First-principles data

Within detailed balance with unit sticking on r2SCAN+rVV10//rev-vdW-DF2, Al(C2H5)F2(ads) on Al3Ti(110) with Al termination (remark: the same calculation in rev-vdW-DF2 missed its lab check on binding energies) is found to have a log10 of the desorption rate constant in s⁻¹ (200 °C) of -4.7, a log10 of the desorption rate constant in s⁻¹ (300 °C) of -0.7 and a log10 of the desorption rate constant in s⁻¹ (400 °C) of 2.0. atomic F adsorbed on Si-terminated MnP-type RhSi(011) (axes b < a < c) was studied in detailed balance with unit sticking on rev-vdW-DF2 (remark: this method missed its lab check on binding energies), where its log10 of the desorption rate constant in s⁻¹ (200 °C) equals -43.3, its log10 of the desorption rate constant in s⁻¹ (300 °C) equals -33.2 and its log10 of the desorption rate constant in s⁻¹ (400 °C) equals -26.2. CH3CCH(ads) on NbSi2(10-12) with Si termination was studied in detailed balance with unit sticking on RPBE//rev-vdW-DF2 (remark: the same calculation in rev-vdW-DF2 missed its lab check on binding energies), where its log10 of the desorption rate constant in s⁻¹ (200 °C) equals -0.3, its log10 of the desorption rate constant in s⁻¹ (300 °C) equals 2.8 and its log10 of the desorption rate constant in s⁻¹ (400 °C) equals 5.0. Within detailed balance with unit sticking on optB88-vdW//rev-vdW-DF2, MoO2Br on Si-terminated tetragonal MoSi2(112) (remark: the same calculation in rev-vdW-DF2 missed its lab check on binding energies; the surface itself rearranges) is found to have a log10 of the desorption rate constant in s⁻¹ (200 °C) of -31.9, a log10 of the desorption rate constant in s⁻¹ (300 °C) of -23.0 and a log10 of the desorption rate constant in s⁻¹ (400 °C) of -16.9. O2* on the Ni-terminated δ-Ni2Si(100) surface (axes b < a < c) was studied in detailed balance with unit sticking on rev-vdW-DF2 (remark: this method missed its lab check on binding energies; some starts fell apart, so it may be short-lived), where its log10 of the desorption rate constant in s⁻¹ (200 °C) equals -2.3, its log10 of the desorption rate constant in s⁻¹ (300 °C) equals 0.9 and its log10 of the desorption rate constant in s⁻¹ (400 °C) equals 3.1. Within detailed balance with unit sticking on rev-vdW-DF2, AlCl3 adsorbed on Al/Rh-terminated RhAl(110) (remark: this method missed its lab check on binding energies) is found to have a log10 of the desorption rate constant in s⁻¹ (200 °C) of -3.5, a log10 of the desorption rate constant in s⁻¹ (300 °C) of -0.1 and a log10 of the desorption rate constant in s⁻¹ (400 °C) of 2.3. Within detailed balance with unit sticking on rev-vdW-DF2, MoCl4 adsorbed on Mo(321) (remark: this method missed its lab check on binding energies; some starts fell apart, so it may be short-lived) is found to have a log10 of the desorption rate constant in s⁻¹ (200 °C) of -44.8, a log10 of the desorption rate constant in s⁻¹ (300 °C) of -33.9 and a log10 of the desorption rate constant in s⁻¹ (400 °C) of -26.3. Within detailed balance with unit sticking on optB88-vdW//rev-vdW-DF2, Al(hfac)(CH3)2 adsorbed on Ru(0001) (hfac: hexafluoroacetylacetonate) (remark: the same calculation in rev-vdW-DF2 missed its lab check on binding energies; some starts fell apart, so it may be short-lived) is found to have a log10 of the desorption rate constant in s⁻¹ (200 °C) of -8.3, a log10 of the desorption rate constant in s⁻¹ (300 °C) of -3.1 and a log10 of the desorption rate constant in s⁻¹ (400 °C) of 0.4. CH3NH2/Rh(111) was studied in detailed balance with unit sticking on r2SCAN+rVV10//rev-vdW-DF2 (remark: the same calculation in rev-vdW-DF2 missed its lab check on binding energies; the slab's lower magnetic state isn't used), where its log10 of the desorption rate constant in s⁻¹ (200 °C) equals 1.5, its log10 of the desorption rate constant in s⁻¹ (300 °C) equals 4.1 and its log10 of the desorption rate constant in s⁻¹ (400 °C) equals 5.9. Within detailed balance with unit sticking on rev-vdW-DF2, Al(CH3CH(CH2)CH3)Br2 bound to the Al termination of γ-TiAl(110) (remark: this method missed its lab check on binding energies) is found to have a log10 of the desorption rate constant in s⁻¹ (200 °C) of -2.2, a log10 of the desorption rate constant in s⁻¹ (300 °C) of 1.3 and a log10 of the desorption rate constant in s⁻¹ (400 °C) of 3.7. Within detailed balance with unit sticking on r2SCAN+rVV10//rev-vdW-DF2, WO2/W(110) (remark: the same calculation in rev-vdW-DF2 missed its lab check on binding energies) is found to have a log10 of the desorption rate constant in s⁻¹ (200 °C) of -54.9, a log10 of the desorption rate constant in s⁻¹ (300 °C) of -42.2 and a log10 of the desorption rate constant in s⁻¹ (400 °C) of -33.3. Within detailed balance with unit sticking on r2SCAN+rVV10//rev-vdW-DF2, the NH3 adsorbate on the Al/Ni-terminated NiAl(110) facet (remark: the same calculation in rev-vdW-DF2 missed its lab check on binding energies) is found to have a log10 of the desorption rate constant in s⁻¹ (200 °C) of 5.6, a log10 of the desorption rate constant in s⁻¹ (300 °C) of 7.2 and a log10 of the desorption rate constant in s⁻¹ (400 °C) of 8.3. Within detailed balance with unit sticking on rev-vdW-DF2, SiI2 adsorbed on Co/Si-terminated CoSi2(110) (remark: this method missed its lab check on binding energies; an adsorbate has partly split) is found to have a log10 of the desorption rate constant in s⁻¹ (200 °C) of -10.4, a log10 of the desorption rate constant in s⁻¹ (300 °C) of -5.7 and a log10 of the desorption rate constant in s⁻¹ (400 °C) of -2.4. Within detailed balance with unit sticking on r2SCAN+rVV10//rev-vdW-DF2, MoOI4(ads) on Mo5Si3(110) with Si termination (remark: the same calculation in rev-vdW-DF2 missed its lab check on binding energies; some starts fell apart, so it may be short-lived) is found to have a log10 of the desorption rate constant in s⁻¹ (200 °C) of -32.3, a log10 of the desorption rate constant in s⁻¹ (300 °C) of -23.4 and a log10 of the desorption rate constant in s⁻¹ (400 °C) of -17.1. Cu(Me-amd) adsorbed on Al-terminated θ-CuAl2(001) (Me-amd: N,N'-dimethylacetamidinate) was studied in detailed balance with unit sticking on r2SCAN+rVV10//rev-vdW-DF2 (remark: the same calculation in rev-vdW-DF2 missed its lab check on binding energies; some starts fell apart, so it may be short-lived), where its log10 of the desorption rate constant in s⁻¹ (200 °C) equals -30.7, its log10 of the desorption rate constant in s⁻¹ (300 °C) equals -22.0 and its log10 of the desorption rate constant in s⁻¹ (400 °C) equals -15.9. SiBr3CH3* on Si-terminated TiSi2(021) (C49 phase, cell with a < c < b) was studied in detailed balance with unit sticking on optB88-vdW//rev-vdW-DF2 (remark: the same calculation in rev-vdW-DF2 missed its lab check on binding energies), where its log10 of the desorption rate constant in s⁻¹ (200 °C) equals 11.5, its log10 of the desorption rate constant in s⁻¹ (300 °C) equals 12.3 and its log10 of the desorption rate constant in s⁻¹ (400 °C) equals 12.9.